porous organosilicate glass (SiCOH) with a CH3:Si ratio of 2:3 (Si₂₇C₁₈O₄₅H₅₄ model), one NH3 molecule, most favorable site in one cell, center to nearest glass atom 2.47 Å before insertion, shortest contact after insertion 2.39 Å for H–O, no thermal motion | r2SCAN+rVV10 (remark: the glass is a bond-switching model) | rigid-host harmonic frequency ω of guest mode 7 (in descending order of frequency): 280 cm-1 | rigid-host harmonic frequency ω of guest mode 8 (in descending order of frequency): 190 cm-1 | rigid-host harmonic frequency ω of guest mode 9 (in descending order of frequency): 140 cm-1 | rigid-host harmonic frequency ω of guest mode 10 (in descending order of frequency): 130 cm-1 | rigid-host harmonic frequency ω of guest mode 11 (in descending order of frequency): 90 cm-1
non-crystalline Si₄O₅N₂, one H2 molecule, most favorable site in one cell, center to nearest glass atom 2.85 Å before insertion, shortest contact after insertion 2.72 Å for H–O, no thermal motion | r2SCAN+rVV10 (remark: a learned potential made the glass) | harmonic vibrational frequency of the guest's highest mode with the glass atoms frozen: 4360 cm-1 | ω_harm of the guest (2nd highest mode, fixed host): 350 cm-1 | 3rd highest guest harmonic frequency in the frozen-host approximation: 280 cm-1 | rigid-host harmonic frequency ω of guest mode 4 (in descending order of frequency): 180 cm-1
amorphous Si₄₂C₁₀O₆₄ cell representing H-free SiOC with 9 at.% C, one CO2 molecule, most favorable site in one cell, center to nearest glass atom 2.86 Å before insertion, shortest contact after insertion 2.86 Å for C–O, no thermal motion | r2SCAN+rVV10 (remark: the glass is a bond-switching model; for the intact gas, which may also react with the glass) | rigid-host harmonic frequency ω of guest mode 7 (in descending order of frequency): 80 cm-1 | rigid-host harmonic frequency ω of guest mode 8 (in descending order of frequency): 70 cm-1 | rigid-host harmonic frequency ω of guest mode 9 (in descending order of frequency): 50 cm-1
amorphous SiO2, one HCl molecule, at one cell's bottleneck, in a ring of 7 Si and 7 O atoms, centred 2.22 Å from the nearest atom of the undisturbed glass, closest contact H to O 2.04 Å, at the transition state | r2SCAN+rVV10 (remark: a learned potential made the glass) | harmonic vibrational frequency of the guest's highest mode with the glass atoms frozen: 2970 cm-1 | ω_harm of the guest (2nd highest mode, fixed host): 610 cm-1 | 3rd highest guest harmonic frequency in the frozen-host approximation: 340 cm-1 | rigid-host harmonic frequency ω of guest mode 4 (in descending order of frequency): 240 cm-1 | rigid-host harmonic frequency ω of guest mode 5 (in descending order of frequency): 200 cm-1
B- and P-doped silica glass with B:P:Si = 3:2:14 (simulated as Si₂₈B₆P₄O₇₅), one CH4 molecule, most favorable site in one cell, center to nearest glass atom 3.03 Å before insertion, shortest contact after insertion 2.47 Å for H–O, no thermal motion | r2SCAN+rVV10 (remark: the glass is a bond-switching model) | rigid-host harmonic frequency ω of guest mode 7 (in descending order of frequency): 1330 cm-1 | rigid-host harmonic frequency ω of guest mode 8 (in descending order of frequency): 1310 cm-1 | rigid-host harmonic frequency ω of guest mode 9 (in descending order of frequency): 1310 cm-1 | rigid-host harmonic frequency ω of guest mode 10 (in descending order of frequency): 260 cm-1 | rigid-host harmonic frequency ω of guest mode 11 (in descending order of frequency): 210 cm-1 | rigid-host harmonic frequency ω of guest mode 12 (in descending order of frequency): 190 cm-1